Simulation summary

* Cs3LiPu2Cl9 (space group P-3m1, trigonal): r2SCAN+U plutonium site moment 5.07 Bohr magnetons
* CaMg2OsH8 (space group P-3m1, trigonal): DFT-r2SCAN E_f -0.47 eV atom⁻¹
* C9H11Cu2N15 (space group P-1, triclinic): DFT-HSE06 calculated energy gap 3.13 eV
* Ba12RhPd6 (space group R-3, rhombohedral): DFT-r2SCAN ρ × λ (worst axis) 47.3 ×10⁻¹⁶ Ω m²
* CaLaPt2Si2 (space group P-3m1, trigonal): DFT-r2SCAN distance between the nearest platinum and silicon atoms 2.39 angstrom, distance between the nearest calcium and platinum atoms 3.21 angstrom, distance between the nearest lanthanum and silicon atoms 3.27 angstrom
* CoPt6Ga (space group P4/mmm, tetragonal): DFT-r2SCAN Drude plasma frequency 4.55 eV, v_F,rms 3.93 ×10⁵ m/s, product of electrical resistivity ρ and carrier mean free path λ 9.95 ×10⁻¹⁶ Ω m², lowest Drude plasma frequency 3.62 eV, ω_p,max 4.96 eV, best-axis ρλ 8.56 ×10⁻¹⁶ Ω m²
* Sb2OF8 (space group P2/c): r2SCAN+rVV10 fluorine 2p occupation number per atom 5.5, barycentre of the filled part of the F 2p band referenced to the valence band edge E_v -2.32 eV
* La3Co3Sn (space group P63/m, hexagonal): DFT-r2SCAN calculated energy gap 0.00 eV